DFT results

Crystal; System; Method; Remark; Result
H2* on O-precovered Ru(10-15), 11.8 O nm⁻²; 1.35 nm² cell; rev-vdW-DF2; the search may have missed a lower arrangement of the layer; "shortest bond from adsorbate H to surface Ru 1.80 Å; H-H bond length within the adsorbate 0.86 Å"
SiMe3(NHSiMe3) adsorbed on bare RuAl(110); coverage 1.00 per nm², intact; r2SCAN+rVV10; at best metastable, as a reacted form is lower in r2SCAN+rVV10; "shortest bond from adsorbate H to surface Ru 1.97 Å; largest change in C-H bond length on adsorption 0.036 Å; largest change in Si-C bond length on adsorption 0.012 Å"